Computed values

With r2SCAN+rVV10, we obtain for NdTe2Se (space group Cmcm) a Nd 5d electron count per atom (filled states) of 1.9, a Te 5s electron count per atom (filled states) of 1.9, an occupied Te 5s band center relative to the Fermi level of -11.46 eV, a Te 5p electron count per atom (filled states) of 4.1, an occupied Te 5p band center relative to the Fermi level of -3.20 eV and a Se 4p electron count per atom (filled states) of 4.7.

Calculations on La2Pt4AlSi3 (space group P-4m2) with DFT (r2SCAN) yield a spectral position of the reflectivity minimum of 530 nm and a R_min at the reflectivity dip of 39 %.